Calculated properties

Formula	Space group	Theory	Formation enthalpy [eV per atom]	experimental value
TiBe16Ge7Si8P32	I-4	r²SCANh	-0.41	-
Na2AgGdBr6	R-3	r²SCAN+rVV10	-1.63	-
inverse spinel NiMn₂O₄	Imma	r²SCAN	-1.82	-
KCuPdSe₅	P2₁/m	r²SCAN+rVV10	-0.49	-
La₂FeC	Immm	r²SCAN+rVV10	-0.14	-
α-Si₃N₄	-	HSE06	-1.19	formation enthalpy = -850.9 kJ/mol (α)
scheelite-type NaDyW₂O₈	I4̄	r²SCAN	-2.75	-
Sr₂Pt₄In₃	Cmce	GGA-PBEsol	-0.69	-
Mg₂Ga₂Se₄S	P3̄m1	r²SCAN+rVV10	-1.08	-
Ba3NiRu2O9	P63/mmc	r²SCAN	-2.08	-
Sr2Cu2ZnO2S2	I4/mmm	HSE06	-1.58	-
melilite-type Ca₂BeSi₂O₇	-	r²SCAN+rVV10	-3.29	-